{"compound": "MgAl2Ga", "space_group": "I-4m2", "system": "with the lattice vectors of MgIn2Ga", "method": "DFT (r2SCAN)", "mean nearest-neighbour (NN) spacing [angstrom]": 3.125, "average nearest-neighbor distance at the 12-coordinate Al site [angstrom]": 3.159}
{"compound": "Hf2Zr2S5Se3", "space_group": "Pm", "system": "+1.5% shear, axes [100] and [010]", "method": "r2SCAN+D3(BJ)", "mean nearest-neighbour (NN) spacing [angstrom]": 2.570, "min. S–1NN distance [angstrom]": 2.527, "maximum distance from S to its first-shell neighbors [angstrom]": 2.575}
{"compound": "TiHf2TaSi4", "space_group": "Pmmm", "system": "uniaxial strain ∥ [100]: +1.5%, transverse dimensions constant", "method": "DFT (r2SCAN)", "mean nearest-neighbour (NN) spacing [angstrom]": 2.641, "min. Hf–1NN distance [angstrom]": 2.709, "maximum distance from Hf to its first-shell neighbors [angstrom]": 3.042}
{"compound": "CuZn2Ge", "space_group": "P63/mmc", "system": "with the lattice vectors of IrZn2Ge", "method": "DFT (r2SCAN)", "mean nearest-neighbour (NN) spacing [angstrom]": 2.523, "average nearest-neighbor distance at the 11-coordinate Cu site [angstrom]": 2.676}
{"compound": "Y2Zr6SO", "space_group": "Fm-3m", "system": "with the lattice vectors of Sc2Zr6SO", "method": "DFT (r2SCAN)", "mean nearest-neighbour (NN) spacing [angstrom]": 2.465, "average nearest-neighbor distance at the 12-coordinate Y site [angstrom]": 3.340}
{"compound": "C2H8ClNOGe", "space_group": "P-1", "system": "with the lattice vectors of C2H8ClNOSi", "method": "r2SCAN+D3(BJ)", "mean nearest-neighbour (NN) spacing [angstrom]": 1.314, "average nearest-neighbor distance at the 2-coordinate Ge site [angstrom]": 1.508}
{"compound": "TlInCl6", "space_group": "C2", "system": "-3.6% (001) biaxial strain, out-of-plane dimension fixed", "method": "HSE06+D3", "mean nearest-neighbour (NN) spacing [angstrom]": 2.522, "min. Cl–1NN distance [angstrom]": 2.513, "maximum distance from Cl to its first-shell neighbors [angstrom]": 2.579}
{"compound": "α-Sn", "space_group": "Fd-3m", "system": "+1.5% shear strain between [001] and [110]", "method": "DFT (r2SCAN)", "mean nearest-neighbour (NN) spacing [angstrom]": 2.837, "min. Sn–1NN distance [angstrom]": 2.837, "maximum distance from Sn to its first-shell neighbors [angstrom]": 2.852}
{"compound": "CrVMoN3", "space_group": "P3m1", "system": "with the lattice vectors of CrVZrN3", "method": "DFT (PBEsol)", "remark": "doubtful", "mean nearest-neighbour (NN) spacing [angstrom]": 2.094, "average nearest-neighbor distance at the 6-coordinate Mo site [angstrom]": 2.182}
{"compound": "ordered Cu2Al0.5Ga0.5", "space_group": "Pmc21", "system": "with the lattice vectors of Au4AlGa", "method": "DFT (r2SCAN)", "mean nearest-neighbour (NN) spacing [angstrom]": 2.667, "mean radius of the first coordination shell around the copper site [angstrom]": 2.899}
{"compound": "Y6N5F", "space_group": "C2/m", "system": "+2% biaxial strain in the (001) plane, other dimensions held", "method": "DFT (r2SCAN)", "mean nearest-neighbour (NN) spacing [angstrom]": 2.390, "min. N–1NN distance [angstrom]": 2.335, "maximum distance from N to its first-shell neighbors [angstrom]": 2.522}
{"compound": "Mo3RuCN", "space_group": "Imm2", "system": "uniaxial strain ∥ [100]: +1%, transverse dimensions constant", "method": "DFT (r2SCAN)", "mean nearest-neighbour (NN) spacing [angstrom]": 2.100, "min. Ru–1NN distance [angstrom]": 2.118, "maximum distance from Ru to its first-shell neighbors [angstrom]": 2.154}
{"compound": "ZrNi7", "space_group": "P-6m2", "system": "with the lattice vectors of NbNi7", "method": "DFT (r2SCAN)", "mean nearest-neighbour (NN) spacing [angstrom]": 2.445, "average nearest-neighbor distance at the 12-coordinate Zr site [angstrom]": 2.543}
{"compound": "willemite-II Si3N4", "system": "+1.5% (001) biaxial strain, out-of-plane dimension fixed", "method": "DFT (PBEsol)", "mean nearest-neighbour (NN) spacing [angstrom]": 1.764, "min. Si–1NN distance [angstrom]": 1.763, "maximum distance from Si to its first-shell neighbors [angstrom]": 1.766}
{"compound": "Hg3HfSe2Br6", "space_group": "P21/c", "system": "+2.25% shear, axes [100] and [010]", "method": "hybrid DFT (HSE06)", "mean nearest-neighbour (NN) spacing [angstrom]": 2.572, "min. Se–1NN distance [angstrom]": 2.527, "maximum distance from Se to its first-shell neighbors [angstrom]": 2.553}
{"compound": "delta-GaSe", "space_group": "P63mc", "system": "+3.6% shear, axes [11-20] and [0001]", "method": "HSE06+D3", "mean nearest-neighbour (NN) spacing [angstrom]": 2.453, "min. Se–1NN distance [angstrom]": 2.456, "maximum distance from Se to its first-shell neighbors [angstrom]": 2.459}